Computed values

Crystal  Space group  Method  Remark  ΔE<sub>f</sub> [eV per atom]
Zr<sub>4</sub>AuIn<sub>3</sub>  P4/mmm  r2SCAN  -  -0.47
UAgSi  P63/mmc  SCAN+rVV10  -  0.04
TiSn<sub>2</sub>S<sub>4</sub>Se<sub>2</sub>  P-3m1  TM  doubtful: it includes the strain energy of another functional's geometry  -0.77
Fr<sub>2</sub>ZnCdAs<sub>2</sub>  P-6m2  r2SCAN  -  -0.47
InTi₄SiC₂  P6̄m2, No. 187  PET-OMAD-S (machine-learned potential)  -  -0.82
Tl<sub>2</sub>Pd<sub>3</sub>Se<sub>4</sub>  Fmmm  HSE06  doubtful: it includes the strain energy of another functional's geometry  -0.50
W3As4  I4/mmm  AM05  doubtful: it includes the strain energy of another functional's geometry  0.16
HfTi<sub>2</sub>CrC<sub>4</sub>  C2/m  SOGGA  doubtful: it includes the strain energy of another functional's geometry  -0.59
CsRhS<sub>2</sub>  R-3m  RPA@r²SCAN  doubtful: it includes the strain energy of another functional's geometry  -0.92
CaCoCuSi<sub>2</sub>  I-4m2  PBEsol  -  -0.50
Pb<sub>2</sub>Sn<sub>2</sub>AsSb<sub>3</sub>  C2/m  r2SCAN  -  0.02
Hf<sub>2</sub>NbB<sub>6</sub>  P6/mmm  SCAN  -  -0.93
W2Te  C2/m  PET-OMat-S (machine-learned potential)  -  0.29
Hf2NbMo3  R-3m  HSE06  -  -0.13
MoW<sub>3</sub>Te<sub>8</sub>  Cm  optB88-vdW  doubtful: it includes the strain energy of another functional's geometry  -0.09
Ga6AlAsSb6  Imm2  optB86b-vdW  doubtful: it includes the strain energy of another functional's geometry  -0.15
Pb3GeS2Se2  Cmmm  r2SCAN  -  -0.51
InGa<sub>3</sub>P<sub>3</sub>As  R3m  HSE06  doubtful: it includes the strain energy of another functional's geometry  -0.41
Zn<sub>2</sub>Ti<sub>2</sub>SnO<sub>8</sub>  C2/m  SevenNet-0 (machine-learned potential)  -  -2.22
Y<sub>2</sub>WCo<sub>2</sub>  Immm  vdW-DF-cx  doubtful: it includes the strain energy of another functional's geometry  -0.11
Ca<sub>2</sub>Cu<sub>2</sub>BiSb  P-4m2  r2SCAN  -  -0.64
La<sub>2</sub>Sc<sub>2</sub>HfZrPt<sub>4</sub>  C222  PBEsol  -  -0.94
W<sub>2</sub>MoGe<sub>2</sub>Si<sub>4</sub>  Fmm2  rev-vdW-DF2  -  -0.17
bismuth tetroxide  I4<sub>1</sub>/amd  r2SCAN  -  -1.01
RbCuGaF<sub>6</sub>  P312  r2SCAN  -  -2.58
CeSn  I4<sub>1</sub>/amd  PBEsol  -  -0.57
Mg<sub>2</sub>Fe<sub>3</sub>Ga  R-3m  r2SCAN  -  0.01
In<sub>3</sub>AlN<sub>2</sub>Sb<sub>2</sub>  Pmm2  r2SCAN  -  -0.01
CuAl<sub>2</sub>PS<sub>2</sub>  I-4m2  revTPSS  doubtful: it includes the strain energy of another functional's geometry  -0.68
CdMgSSe  Pmm2  PBEsol  -  -0.96
BaMgF<sub>2</sub>  R-3m  HSE06  doubtful: it includes the strain energy of another functional's geometry  -2.76
ZrTiSe<sub>4</sub>  P2/m  LDA  doubtful: it includes the strain energy of another functional's geometry  -1.21